First-principles data

Zn2HfSe4 [I-42m]; SevenNet-0 (machine-learned potential); lowest optical phonon at the zone centre (negative if imaginary) 55.66 cm⁻¹
Ca3In2Ge4 [C2/m]; PET-OMAD-S (machine-learned potential); lowest optical phonon at the zone centre (negative if imaginary) 62.79 cm⁻¹
Fe2PtNi3 [P4/mmm]; PET-OMat-S (machine-learned potential); lowest optical phonon at the zone centre (negative if imaginary) 81.00 cm⁻¹
RhAgRu6 [P2/m]; DFT (PBEsol); lowest optical phonon at the zone centre (negative if imaginary) 76.40 cm⁻¹